{"formula": "C interstitial (C_i) near the interface, nitrided SiO2 on 4H-SiC polar faces", "case": "1.2 Å into the amorphous SiO2 from interface 1, the Si face, (0001), of 4H-SiC against nitrided SiO2, bonded to 1 C + 1 H at charge +2, bonded to 1 C + 1 H + 2 Si at charge -2", "xc": "HSE06", "remark": "one site in one model; shallow levels aren't counted; the defect moves or rebonds away from this site", "thermodynamically stable charge state with EF at the 4H-SiC valence band maximum [e]": 2, "stable charge state at the CBM of 4H-SiC [e]": -2}